## tetragonal ZnCo4 in I4/m, no. 87, (1 0 0) facet, thickness t = 8.3 Å
r2SCAN results
D(E) averaged from about 0.2 eV below to about 0.2 eV above EF: 0.692 states/eV per atom
spin polarisation near the Fermi level: -65.46 %
highest spin magnetic moment among all atomic sites: 2.095 Bohr magnetons